Simulation summary

1. Cu(111) (clean surface), pinacolborane adsorbed, slab cell with a surface area of 0.88 nm²: transition-state theory on r2SCAN+rVV10 Arrhenius activation energy of molecular desorption (250 °C) 0.65 eV, log10 of the prefactor of molecular desorption in s⁻¹ (250 °C) 16.5, log10 of the rate constant of molecular desorption in s⁻¹ (150 °C) 8.8, log10 of the rate constant of molecular desorption in s⁻¹ (250 °C) 10.3, log10 of the rate constant of molecular desorption in s⁻¹ (350 °C) 11.3, log10 of the rate constant of molecular desorption in s⁻¹ (450 °C) 12.0
2. amorphous Si3N4 with 4.3 NH2 and 4.3 NH per nm², bis(ethylcyclopentadienyl)ruthenium adsorbed on a full inhibitor layer of butylamine (bound by BuNH2 → C4H11N*; 1.7 per nm²), less one molecule per cell,, 1.16 nm² cell: transition-state theory on ωB97M-V//r2SCAN+rVV10 (remark: not checked against measurements; one patch of a glass that a learned potential made; the slab has a lower form; with estimated vibrations) Arrhenius activation energy of molecular desorption (250 °C) 1.08 eV, log10 of the rate constant of molecular desorption in s⁻¹ (150 °C) 5.4, log10 of the rate constant of molecular desorption in s⁻¹ (250 °C) 7.9, log10 of the rate constant of molecular desorption in s⁻¹ (350 °C) 9.5
3. W(110) (clean surface), hexanethiol adsorbed, slab cell with a surface area of 1.13 nm²: transition-state theory on optB88-vdW//r2SCAN+rVV10 (remark: not checked against measurements) Arrhenius activation energy of molecular desorption (250 °C) 1.95 eV, log10 of the rate constant of molecular desorption in s⁻¹ (150 °C) -4.3, log10 of the rate constant of molecular desorption in s⁻¹ (250 °C) 0.2, log10 of the rate constant of molecular desorption in s⁻¹ (350 °C) 3.2, log10 of the rate constant of molecular desorption in s⁻¹ (450 °C) 5.3
4. amorphous SiO2 with 4.1 OH per nm², tetrakis(dimethylamido)hafnium adsorbed on a full inhibitor layer of butyltrihydroxysilane (bound by Si(nBu)(OH)3 + H* → SiC4H11O2* + H2O; 2.8 per nm²), less one molecule per cell,, 1.45 nm² cell: transition-state theory on r2SCAN+rVV10 (remark: not checked against measurements; a better pose may have been missed; one patch of a glass that a learned potential made; the slab has a lower form; with estimated vibrations) Arrhenius activation energy of molecular desorption (250 °C) 1.01 eV, log10 of the prefactor of molecular desorption in s⁻¹ (250 °C) 22.3, log10 of the rate constant of molecular desorption in s⁻¹ (150 °C) 10.2, log10 of the rate constant of molecular desorption in s⁻¹ (250 °C) 12.6